{"formula": "amorphous InGaZnO4 (cooled at 270 K/ps)", "case": "Zn atom (bonded to 4 O at 1.92 to 2.19 Å), defect-free, quenched sample 3", "xc": "r2SCAN with semicore states", "remark": "such values missed their lab check; a learned potential made the glass", "zinc-67 quadrupolar coupling C_Q [MHz]": 29.4}
{"formula": "amorphous In-Zn oxide (In:Zn = 1:3)", "case": "Zn atom (bonded to 5 O at 1.95 to 2.20 Å), defect-free, quenched sample 3", "xc": "LAK on r2SCAN geometries", "remark": "such values missed their lab check; a learned potential made the glass", "zinc-67 quadrupolar coupling C_Q [MHz]": -18.2}
{"formula": "amorphous In-Ga-Zn-O (In:Ga:Zn = 4:2:3)", "case": "Zn atom (bonded to 4 O; to 5 O without the defect; 2.33 Å from the defect) at an O vacancy holding one H (charge -1; as H on metal; the missing O was bonded to 1 In, 1 Ga and 2 Zn; nearest metals Zn at 1.6 Å, In at 2.0 Å, In at 2.2 Å, Zn at 2.3 Å and Ga at 3.0 Å)", "xc": "LAK on r2SCAN geometries", "remark": "such values missed their lab check; a learned potential made the glass; it may ionize in a larger cell; metals trap two of the electrons, and in HSE06 such forms are almost never as stable as charge +1", "zinc-67 quadrupolar coupling C_Q [MHz]": 16.2}
{"formula": "amorphous In-Ga-Zn-O (In:Ga:Zn = 1:1:4)", "case": "Zn atom (bonded to 4 O; 3.98 Å from the defect) at an O vacancy holding one H (charge -1; as H on metal; the missing O was bonded to 1 In and 2 Zn; nearest metals Zn at 1.9 Å, Zn at 1.9 Å, In at 2.5 Å, Zn at 3.0 Å and Ga at 3.1 Å)", "xc": "r²SCAN", "remark": "such values missed their lab check; a learned potential made the glass; metals trap two of the electrons, and in HSE06 such forms are almost never as stable as charge +1; includes a lasting rearrangement of the glass", "zinc-67 quadrupolar coupling C_Q [MHz]": -34.3, "electric-field-gradient (EFG) asymmetry η": 0.85}
{"formula": "amorphous In-Ga-Zn oxide (In:Ga:Zn = 1:1:2)", "case": "Zn atom (bonded to 4 O; 2.48 Å from the defect) at interstitial H (charge -1; as a hydroxyl; nearest metals Zn at 2.4 Å, Zn at 2.4 Å, Zn at 2.5 Å, Ga at 2.8 Å and In at 3.0 Å)", "xc": "HSE06 on r2SCAN geometries", "remark": "such values missed their lab check; a learned potential made the glass; it may ionize in a larger cell; metals trap two of the electrons, and in HSE06 such forms are almost never as stable as charge +1", "zinc-67 quadrupolar coupling C_Q [MHz]": 9.2}
{"formula": "amorphous In-Ga-Zn-O (In:Ga:Zn = 1:3:6)", "case": "Zn atom (bonded to 4 O; 3.52 Å from the defect) at interstitial H (charge -1; as a hydroxyl; nearest metals Zn at 2.4 Å, Ga at 2.4 Å, Zn at 2.6 Å, Ga at 2.9 Å and Zn at 3.2 Å)", "xc": "HSE06 on r2SCAN geometries", "remark": "such values missed their lab check; a learned potential made the glass; it may ionize in a larger cell; metals trap two of the electrons, and in HSE06 such forms are almost never as stable as charge +1", "zinc-67 quadrupolar coupling C_Q [MHz]": 12.4}
{"formula": "amorphous In-Ga-Zn-O (In:Ga:Zn = 3:2:1)", "case": "Zn atom (bonded to 6 O; to 4 O without the defect; 2.52 Å from the defect) at interstitial H (charge -1; as a hydroxyl; nearest metals Ga at 2.3 Å, Zn at 2.5 Å, Ga at 2.6 Å, In at 2.8 Å and In at 2.8 Å)", "xc": "LAK on r2SCAN geometries", "remark": "such values missed their lab check; a learned potential made the glass; metals trap two of the electrons, and in HSE06 such forms are almost never as stable as charge +1; includes a lasting rearrangement of the glass", "zinc-67 quadrupolar coupling C_Q [MHz]": -23.4}
{"formula": "amorphous In-Zn mixed oxide with a molar In-to-Zn ratio of 1:2", "case": "Zn atom (bonded to 4 O; 3.79 Å from the defect) at an O vacancy (charge +2; the missing O was bonded to 4 In; nearest metals In at 2.4 Å, In at 2.4 Å, In at 2.5 Å, In at 2.7 Å and Zn at 3.0 Å)", "xc": "HSE06 on r2SCAN geometries", "remark": "such values missed their lab check; a learned potential made the glass; the structure isn't a minimum in HSE06", "zinc-67 quadrupolar coupling C_Q [MHz]": -18.5}
{"formula": "amorphous In-Ga-Zn-O (In:Ga:Zn = 3:1:2)", "case": "Zn atom (bonded to 5 O at 1.95 to 2.23 Å), quenched sample no. 7, free of defects", "xc": "HSE06 on r2SCAN geometries", "remark": "such values missed their lab check; a learned potential made the glass", "zinc-67 quadrupolar coupling C_Q [MHz]": 25.8}
{"formula": "amorphous Ga-Zn mixed oxide with a molar Ga-to-Zn ratio of 1:2", "case": "Zn atom (bonded to 4 O at 1.92 to 2.10 Å), quenched sample no. 2, free of defects", "xc": "LAK on r2SCAN geometries", "remark": "such values missed their lab check; a learned potential made the glass", "zinc-67 quadrupolar coupling C_Q [MHz]": 18.0}